Simulation summary

rev-vdW-DF2 predicts that gaseous FeNi2(acac)3(hfac)4 (from the crystal with space group P21, 2 formula units per primitive cell, an ordered model of a disordered crystal) has a μ of 9.82 D, a d_avg(Fe–O) of 2.020 angstrom and a d_avg(Ni–O) of 2.039 angstrom. rev-vdW-DF2 predicts that gaseous Ni(C9H21Si2)2 (C9H21Si2 has SMILES C[Si](C)(C)C=C[CH-][Si](C)(C)C) (of the crystal in space group P21/c, Z = 4 (primitive cell), ordered model of a disordered structure) has a μ of 0.34 D and a d_avg(Ni–C) of 2.013 angstrom. rev-vdW-DF2 predicts that gaseous Lu(phen)(acac)3 (from the crystal with space group P21/c, 4 formula units per primitive cell, hypothetical packing copied from the Er analogue) has a μ of 6.02 D, a d_avg(Lu–O) of 2.254 angstrom and a d_avg(Lu–N) of 2.525 angstrom. rev-vdW-DF2 predicts that gaseous Nb2(C3H9NSi)2(NMe2)6 (C3H9NSi has SMILES C[Si](C)(C)[N-2]) (from the crystal with space group P-1, Z = 6 per primitive cell, hypothetical packing taken from the Ta analogue) has a μ of 1.12 D, a d_avg(Nb–N) of 2.044 angstrom and a mean ligand-bridged Nb–Nb distance of 3.171 angstrom. ωB97X-D3(BJ) gives gaseous VO(N(CH3)2)Cl2 a μ of 4.99 D. ωB97M-V without VV10//ωB97X-D3(BJ) predicts that gaseous AsMe2(NEtMe) (name: (ethylmethylamino)dimethylarsine) has a dipole moment μ of 0.90 D. ωB97X-D3(BJ) gives gaseous PtH(CH2CHCH2)2(CH3O) (remark: a species has a lower, rearranged form) a μ of 3.71 D. ωB97X-D3(BJ) predicts that gaseous MoO(OSi(OSiH3)3)Br2F has a μ of 2.55 D.